1. interstitial N at the coincidence interface of Pnma NiSi(010) with Ta-terminated WC-type TaN(0001), lowest-energy site, one solute atom per 1.42 nm², 5:19 surface unit cell match, twist angle 7.4°, TaN strain 3.5% and -3%: r2SCAN meta-GGA (remark: an idealized interface, with no sites tried inside the TaN) N solute Voronoi volume 10.6 Å3